Calculations on WTaGeSi3 (Cm) with PET-MAD-S 1.6 (machine-learned potential) (remark: without LO-TO splitting) yield a top zone-centre optical mode of 367 1/cm.
Calculations on PtHfS4 (P2/m, monoclinic) with PBE+D3(BJ) (remark: without LO-TO splitting) yield a top zone-centre optical mode of 347 1/cm.